Simulation summary

| formula | space group | theory | remark | energy relative to the wurtzite structure [meV/atom] |
|---|---|---|---|---|
| AlN | Fm-3m | PBEsol | doubtful: it includes the strain energy of another functional's geometry | 105.0 |